GGA-PBE run on ZnWF6 (R-3, #148) finished: density of states N(E) averaged over approximately EF ± 0.2 eV = 1.717 states/eV per atom
GGA-PBE run on tetragonal PbTiO3 (P4mm) (remark: doubtful: it includes the strain energy of another functional's geometry) finished: formation energy = -2.30 eV atom⁻¹ [lab value: formation enthalpy = -2.4847 eV/atom (macedonite, 298.15 K)]
LDA run on A-type Gd2O3, uniaxial strain ε = +0.8% along [0001] finished: total magnetic moment per atom = 2.80 Bohr magnetons per atom
SevenNet-l3i5+D3(BJ) (machine-learned potential) run on GaAlAsSb (R3m) finished: B0 = 63 GPa